DFT results

Q: What does transition-state theory on ωB97M-V//r2SCAN+rVV10 give for the reaction O-H* + RuCp2 → O-Ru(C5H5)* + CpH (RuCp2 = bis(cyclopentadienyl)ruthenium) on dried amorphous SiO2, with strained, exposed Si and 1.4 free OH per nm² (1.45 nm² cell, gas at 10 Pa) (remark: not checked against measurements; one patch of a glass that a learned potential made; the slab has a lower form)?
A: The Arrhenius activation energy of desorption of the gaseous product (250 °C) is 1.31 eV and the log10 of the rate constant of desorption of the gaseous product in s⁻¹ (250 °C) is 5.9.

Q: What does transition-state theory on r2SCAN+rVV10 give for the reaction [CH3O]* + Mo(CO)6 → [CH3O]Mo(CO)5* + CO at a full inhibitor layer of trimethoxy(propyl)silane (bound by Si(nPr)(OMe)3 → SiC5H13O2* + CH3O*; 1.7 per nm²), less one molecule per cell, on TiN(100) (clean surface) (1.78 nm² cell, gas at 10 Pa) (remark: not checked against measurements; an upper limit; other bonds change too; with estimated vibrations)?
A: The Arrhenius activation energy of desorption of the gaseous product (250 °C) is 1.32 eV, the log10 of the prefactor of desorption of the gaseous product in s⁻¹ (250 °C) is 17.4 and the log10 of the rate constant of desorption of the gaseous product in s⁻¹ (250 °C) is 4.6.

Q: What does transition-state theory on rev-vdW-DF2//r2SCAN+rVV10 give for the reaction [C6H6N]* + Hf(NMe2)4 → NMe2* + [C6H6N]Hf(NMe2)3 (Hf(NMe2)4 = tetrakis(dimethylamido)hafnium) at a full inhibitor layer of aniline (bound by aniline + OH* → C6H6N* + H2O; 4.9 per nm²), less one molecule per cell, on hydroxylated wz-ZnO(0001) slab with a bridging OH surface density of 5.6 nm⁻² (1.44 nm² cell, gas at 10 Pa) (remark: not checked against measurements; a surface atom is drawn up, over an unknown barrier; in the adsorbed product the ligand only bridges to the surface; other bonds change too; the polar slab has an unscreened field; with estimated vibrations)?
A: The Arrhenius activation energy of desorption of the gaseous product (250 °C) is 1.25 eV and the log10 of the rate constant of desorption of the gaseous product in s⁻¹ (250 °C) is 11.3.

Task: estimate the transition-state theory on HSE06-D3(BJ)//r2SCAN+rVV10 result for the reaction O-H* + InMe3 → O-InMe2* + CH4 (InMe3 = trimethylindium) at a full inhibitor layer of (dimethylamino)trimethylsilane (bound by SiMe3(NMe2) + H* → SiC3H9* + C2H7N; 2.7 per nm²) on amorphous Al2O3 surface bearing 7.2 OH groups per nm² (1.11 nm² cell, gas at 10 Pa) (remark: not checked against measurements; one patch of a glass that a learned potential made; the separated products may be too high; the slab has a lower form; with estimated vibrations).
Answer: Arrhenius activation energy of desorption of the gaseous product (250 °C) 0.20 eV and log10 of the rate constant of desorption of the gaseous product in s⁻¹ (250 °C) 12.8